compound	space group	case	theory	remark	result
Ru6Ge2Si	P-62m	-	optB88-vdW	-	DOS near EF (about ±0.4 eV) 1.206 states/eV per atom
Sc3As2	Pnma	(010) surface, 3.9 Å film	HSE06	-	theoretical electronic band gap 0.00 eV
Zn2ZrF8	C2/m	-	PBEsol	-	atomic volume 12.7 Å3/atom
Li₂InAlSe₄	I4̄2m	Pb-for-In substitution, on 1 of 4 sublattice sites	PBEsol	doubtful	net magnetic moment of the simulation cell (spin only) 0.101 μ_B; largest local spin magnetic moment μ_spin 0.014 μ_B
Cu₄Ge₂SeS₅	P1	-	HSE12s	-	mixing enthalpy with respect to Cc Cu₂GeSe₃ and Cc Cu₂GeS₃ 8.476 meV atom⁻¹
Mg3Pd4Al2	P-3m1	-	OFR2	-	DOS near EF (about ±0.2 eV) 0.374 states/eV per atom
Ba₅Al₅P	P6̄m2	neutral vacant Ba site (9-fold site), calculated in a cell of 44 atoms	r2SCAN	-	mean outward displacement of first-shell atoms from the defect site -0.049 angstrom; maximum displacement of a host atom from its unrelaxed position 0.256 angstrom
Al₅N₃As₂	C2	-	PET-MAD-S 1.6 (machine-learned potential)	-	E_f -0.93 eV atom⁻¹
Fe₄GaAl₅(110)	P4/mmm	8.2 Å thick film	r2SCAN	-	net magnetic moment μ 0.67 μB per atom
Cu₂Sn	P4/nmm	As-for-Sn substitution, on 1 of 8 sublattice sites	PET-OMat-S (machine-learned potential)	-	substitutional energy 0.24 eV
YB₄	P4/mbm	Sr-for-Y substitution, on 1 of 8 sublattice sites	HSE06	-	DOS near EF (about ±0.4 eV) 0.104 states/eV per atom
Sc₂Rh₅B₂Ge	P4/mbm	Si-for-Ge substitution, on 1 of 4 sublattice sites	r2SCAN	-	DOS near EF (about ±0.4 eV) 0.249 states/eV per atom